First-principles data

According to r2SCAN, a dilute Cu dopant in Zr2Co3Ga (space group P6_3/mmc) has an E_sol(Cu) of 0.09 eV, a Cu solution enthalpy at saturation of 0.23 eV, a change in supercell volume due to one Cu atom of -3.0 Å^3 and a heat of solution at saturation minus that from the element of 0.14 eV.